First-principles data

[DFT (PBEsol)] OsRuP₄ (space group P2₁/c): mean separation ⟨d⟩ between ruthenium and its 6 closest neighbors = 2.357 Å, mean separation ⟨d⟩ between osmium and its 6 closest neighbors = 2.360 Å
[DFT (r2SCAN)] Ru₃IrO₈ (space group P2/m): mean separation ⟨d⟩ between ruthenium and its 6 closest neighbors = 1.972 Å
[DFT-LDA] V₂RuIrO₈ (space group P2/m): mean separation ⟨d⟩ between ruthenium and its 6 closest neighbors = 1.964 Å, mean separation ⟨d⟩ between vanadium and its 6 closest neighbors = 1.889 Å